DFT results

At the r²SCAN+rVV10 level, the (21-30) surface of Nd5CuBi3 (P63/mcm) shows a surface energy of 1.1 J/m².
According to r²SCAN, the (110) surface of La12Ni6Sb (Im-3) (no spin) (remark: perhaps lowered by a distortion) has a surface energy of 0.8 J/m².
According to r²SCAN, the (11-21) surface of TbPtIn (P-62m) has a surface energy of 1.2 J/m².
At the r²SCAN level, a (1 0 5) slab of orthorhombic Tb3P2S (#71) shows a surface energy of 1.0 J/m².
According to r²SCAN, a (1 0 1) slab of tetragonal Al3GaFe4 (#139) has a surface energy of 1.7 J/m².
At the r²SCAN+rVV10 level, a (4 0 1) slab of monoclinic GaSr2 (#12) shows a surface energy of 0.5 J/m².
According to r²SCAN, the (110) surface of LiGaSi2Se6 (Cc) has a surface energy of 0.2 J/m².
According to r²SCAN, the (20-21) surface of ThRhSn (P-62m) has a surface energy of 1.3 J/m².